When the reaction GaCl3(g) → GaCl2* + Cl* (dissociative adsorption; GaCl2 goes to the Sb atom and Cl to the In atom) at two bonded surface atoms (bare In and bare Sb) on clean InSb (110) (1.80 nm² simulation cell) is calculated with r2SCAN+rVV10, the length of the newly formed Ga-Sb bond in the product is 2.54 Å and the length of the newly formed Cl-In bond in the product is 2.39 Å.